{"formula": "MgGaCrO4", "sg": "P4122", "xc": "r2SCAN+U", "G [GPa]": 100, "modulus of elasticity [GPa]": 256}
{"formula": "cubic BeAl2S4", "sg": "Fd-3m", "case": "(100) slab", "xc": "r²SCAN", "surface energy γ [J/m2]": 0.55}
{"formula": "cubic Mg4P6ON12", "sg": "I-43m", "case": "(100) slab", "xc": "r²SCAN", "remark": "may be polar", "surface energy γ [J/m2]": 2.34}
{"formula": "PtGa4", "sg": "Im-3m", "case": "(411) surface", "xc": "r²SCAN", "surface energy γ [J/m2]": 0.09}